Simulation summary

rock-salt ZrC (Fm-3m) by phonons alone in PBEsol, at 300 K -> electronic mean free path ℓ at room temperature 22.2 nm
LaYbIn4 (P-6m2) by DFT-PBEsol -> resistivity of a square wire of width 8 nm at room temperature 55.0 μΩ cm
monoclinic Na₃LiBe₂F₈ (sodium lithium beryllium fluoride) (P2₁/c, No. 14), element: Li by a learned potential, harmonic, on a structure that the potential relaxed and DFT didn't -> MLIP-predicted lowest ω_opt(Γ) (< 0 if imaginary) 68 cm⁻¹, highest zone-centre mode wavenumber from an ML force field neglecting LO/TO splitting 894 cm⁻¹, lowest cell-doubling zone-boundary phonon frequency (MLIP, imaginary modes shown as negative) 43 cm⁻¹, largest imaginary phonon frequency from a machine-learning potential (given as negative, 0 if none) 0 cm⁻¹, maximum phonon frequency (machine-learning potential) 977 cm⁻¹, MLIP-predicted mean phonon wavenumber 347 cm⁻¹
V3CAs (Cmcm) by DFT-r2SCAN -> ΔH_f -0.60 eV atom⁻¹
RhPdBe2 (Cmcm) by DFT-r2SCAN -> density 8.75 g/cm^3, formation energy with respect to competing phases -13 meV/atom, cohesive energy 4.96 eV atom⁻¹, N(E_F) 0.23 per eV per atom
BaZn2Al2 (P4/nmm) by DFT-r2SCAN -> density 4.76 g/cm^3, formation energy with respect to competing phases 28 meV/atom, cohesive energy 2.69 eV atom⁻¹, N(E_F) 0.44 per eV per atom
orthorhombic Ag-Cd compound AgCd (Pnma, No. 62) by PET-OMAD, Reuss's bound at 300 K (on a structure that the potential relaxed and DFT didn't) -> MLIP-predicted bulk modulus (Reuss average) at room temperature 84 GPa
rhombohedral Na₂ScInO₄ (sodium scandium indium oxide) (R3̄m, No. 166) by r²SCAN+rVV10 -> calculated band-gap energy 3.27 eV
rhombohedral Cu₂Mg₂Se₃ (copper magnesium selenide) (R3̄m, No. 166) by HSE06+D3 -> calculated minimum direct band gap 2.26 eV, density 5.55 g/cm^3, formation energy with respect to competing phases 7 meV/atom
rhombohedral Na₅Br₂Cl₃ (R3̄m, No. 166) by DD-RSH-CAM with spin-orbit coupling -> calculated band-gap energy 7.45 eV
hexagonal ThBeGe (thorium beryllium germanide) (P6̄m2, No. 187) by DFT-r2SCAN -> ΔH_f -0.70 eV atom⁻¹
cubic La-Tl-Pb compound La₆TlPb (Fm3̄m, No. 225) by DFT-r2SCAN -> magnetization M 0.23 μB per atom
BaHf3P4 (R-3m) by DFT-r2SCAN -> calculated band-gap energy 0.00 eV
monoclinic Mg₂RuH₆ (magnesium ruthenium hydride) (C2/m, No. 12) by DFT-r2SCAN -> formation energy with respect to competing phases -95 meV/atom
byströmite (magnesium antimonate) by DFT-r2SCAN -> static ε_r 10.0
orthorhombic In₂GeAs₂ (Imm2, No. 44) by DFT-HSE06 -> calculated minimum direct band gap 0.27 eV